When a 2D slab of PbTl<sub>2</sub>GeTe<sub>2</sub> (uniaxially strained by +2.4% along a shortest lattice vector) is calculated with PBE (remark: doubtful), the E<sub>vac</sub> − E<sub>F</sub> is 5.2 eV.
We ran PBE on a 2D slab of TiVO<sub>4</sub> (uniaxially strained in-plane by +1.5%, normal to a shortest lattice vector) and found that its E<sub>vac</sub> − E<sub>F</sub> is 6.3 eV.
We ran HSE06 on a 2D slab of Zr<sub>2</sub>P<sub>2</sub>ClBr (-2% equibiaxial in-plane strain) (remark: doubtful) and found that its E<sub>vac</sub> − E<sub>F</sub> is 3.7 eV.
When a 2D slab of copper monoxide (CuO) is calculated with PBE, the E<sub>vac</sub> − E<sub>F</sub> is 4.9 eV.
When a 2D slab of NbW<sub>2</sub>S<sub>5</sub>Se (uniaxially strained by -1.5% along a shortest lattice vector) is calculated with PBEsol (remark: doubtful), the E<sub>vac</sub> − E<sub>F</sub> is 5.8 eV.
When a 2D slab of GeBi<sub>2</sub>S<sub>4</sub> is calculated with PBEsol (remark: doubtful), the E<sub>vac</sub> − E<sub>F</sub> is 6.0 eV.
We ran PBEsol on a sheet of GeGa2Te4 and found that its E<sub>vac</sub> − E<sub>F</sub> is 4.9 eV.
We ran LDA on a sheet of ZrSeTe (+1% biaxial strain in its plane) and found that its E<sub>vac</sub> − E<sub>F</sub> is 5.1 eV.
When a 2D slab of Zr<sub>2</sub>TaTiSe<sub>8</sub> is calculated with PBEsol (remark: doubtful), the E<sub>vac</sub> − E<sub>F</sub> is 5.1 eV.
We ran RPBE on a 2D slab of cadmium monoxide (CdO) and found that its E<sub>vac</sub> − E<sub>F</sub> is 4.6 eV.
When a 2D slab of manganese gallium sulfide (MnGa<sub>2</sub>S<sub>4</sub>) (+1.5% equibiaxial in-plane strain) is calculated with PBE+rVV10L (remark: doubtful), the E<sub>vac</sub> − E<sub>F</sub> is 5.7 eV.
When a 2D slab of V<sub>2</sub>S<sub>3</sub>Se (+1% equibiaxial in-plane strain) is calculated with PBEsol (remark: doubtful), the E<sub>vac</sub> − E<sub>F</sub> is 5.7 eV.
We ran r2SCAN on a sheet of MoVS4 and found that its E<sub>vac</sub> − E<sub>F</sub> is 6.1 eV.
We ran LDA on a 2D slab of FeZrPTe<sub>2</sub> (remark: doubtful) and found that its E<sub>vac</sub> − E<sub>F</sub> is 4.9 eV.
When a 2D slab of WMoO<sub>6</sub> (+2% equibiaxial in-plane strain) is calculated with PBEsol (remark: doubtful), the E<sub>vac</sub> − E<sub>F</sub> is 8.4 eV.
We ran HSE06 on a 2D slab of WPtTe<sub>4</sub> (remark: doubtful: this k-mesh is coarse for a metal) and found that its E<sub>vac</sub> − E<sub>F</sub> is 4.3 eV.
We ran r2SCAN+SOC on a 2D slab of TiSnSSe<sub>3</sub> and found that its E<sub>vac</sub> − E<sub>F</sub> is 5.9 eV.
We ran rev-vdW-DF2 on a 2D slab of TaWMoS<sub>6</sub> and found that its E<sub>vac</sub> − E<sub>F</sub> is 6.0 eV.
We ran HSE03 on a 2D slab of HfTiSe<sub>2</sub>Te<sub>2</sub> (remark: doubtful: this k-mesh is coarse for a metal) and found that its E<sub>vac</sub> − E<sub>F</sub> is 4.9 eV.
We ran r2SCAN+rVV10 on a 2D slab of ReSSe (remark: doubtful) and found that its E<sub>vac</sub> − E<sub>F</sub> is 4.4 eV.
When a 2D slab of TiSnSe<sub>4</sub> is calculated with PBEsol, the E<sub>vac</sub> − E<sub>F</sub> is 5.8 eV.
We ran r2SCAN on a 2D slab of Pt<sub>2</sub>STe (uniaxially strained by +0.5% along a shortest lattice vector) (remark: doubtful) and found that its E<sub>vac</sub> − E<sub>F</sub> is 4.7 eV.
When a 2D slab of ReSTe is calculated with RPBE (remark: doubtful), the E<sub>vac</sub> − E<sub>F</sub> is 3.7 eV.
When a 2D slab of GeSb<sub>2</sub>Se<sub>4</sub> (+0.75% equibiaxial in-plane strain) is calculated with rev-vdW-DF2 (remark: doubtful), the E<sub>vac</sub> − E<sub>F</sub> is 5.1 eV.